Calculated properties

When the etch step (*Si)(*SiF)2SiF + Cl(g) → (*Si)(*SiF)SiClF + *SiF• (Cl• breaking the Si-Si chain bond) on (110) surface of silicon with every outermost atom terminated by a single fluorine atom (lateral cell size: 1.25 nm²) is calculated with HSE06-D3(BJ)//r2SCAN+rVV10 (remark: its k-points omit Γ, so the gap may be too wide), the calculated gap of the thin slab with its surface states (before the step) is 2.43 eV, the highest occupied level of the slab (before the step, relative to vacuum) is -7.38 eV and the lowest unoccupied level of the slab (before the step, relative to vacuum) is -4.95 eV.
We ran HSE06-D3(BJ)//r2SCAN+rVV10 on the reaction O-H* + Ti(C5Me5)(OMe)3 → O-Ti(C5Me5)(OMe)2* + MeOH (first ligand exchange) on (101) face of α-cristobalite (SiO2) bearing 4.9 single silanols (≡Si–OH) per square nanometre (computational cell spanning 1.63 nm^2) and found that its calculated gap of the thin slab with its surface states (before the step) is 7.75 eV, its highest occupied level of the slab (before the step, relative to vacuum) is -9.20 eV, its lowest unoccupied level of the slab (before the step, relative to vacuum) is -1.44 eV, its calculated gap of the thin slab with its surface states (at the transition state) is 4.20 eV, its calculated gap of the thin slab with its surface states (after the step, with any gaseous product gone) is 4.63 eV and its highest occupied level of the slab (after the step, with any gaseous product gone, relative to vacuum) is -5.92 eV.